Simulation summary

When diaspore (aluminium oxyhydroxide) (space group Pnma, #62) is calculated with r2SCAN, the conduction-band density-of-states effective mass is 0.41 m_e, the effective density of states for electrons at T = 300 K is 6.6e+18 cm^-3, the energy difference between the first and second conduction bands is 2.03 eV, the effective mass of a hole (m*_h) is 2.7 m_e, the m*_DOS,h is 3.4 m_e and the effective density of states in the valence band at 300 K is 1.6e+20 cm^-3.